Computed values

diamond cubic Si [Fd-3m], interstitial Zn, charge +1, spin 1/2, about Td symmetry, nucleus: Si with 4 Si at 2.36 to 2.42 Å and 1 Zn at 2.47 Å, 2.47 Å from the atom with the most spin, mean of 4 alike | DD-PBE0 on HSE06 geometries (remark: probably depends on the cell's size) | net spin within the atom's Voronoi cell: 0.024 electrons